PBEsol ΔSCF on r²SCAN+rVV10 geometries predicts that a Hf atom (in C6H18HfN3; bonded to 3 N, and to 3 O of the surface) of the adsorbed product of the step O-H* + Hf(NMe2)4 → O-Hf(NMe2)3* + HNMe2 on hydroxylated (111) surface of MgO with a bridging OH coverage of 13.1 nm⁻² (coverage = 1.09/nm2) (remark: its lab check passed, but had no case like this; its calibration, in a metal, may not carry over; the product may have lower forms; less sure for a transition metal in a compound) has a core-level Hf 4f7/2 binding energy (from the vacuum level of the adsorbate-free surface, calibrated to one measured line) of 17.82 eV.